Simulation summary

When the (001) surface of Ti2Rh [I4/mmm] (19.4 Å film) is calculated with WC (remark: doubtful: it includes the strain energy of another functional's geometry), the surface energy is 2.8 J/m².

We ran DFT-LDA on As2 Sn2 Te5 [P-3m1] and found that its formation energy is -0.1 eV per atom.

When the (001) face of Ge1 Pd1 Zr1 [Pnma] (3.8 Å thick film) is calculated with r²SCAN+D3(BJ)-ATM, the work function is 3.5 eV.

When the neutral Co vacancy (site 3 of 3) in Al1 Co6 Ge1 [P4/mmm] (32-atom simulation cell, with respect to the elemental phases) is calculated with SOGGA (remark: doubtful: it includes the strain energy of another functional's geometry), the formation energy is 0.8 eV.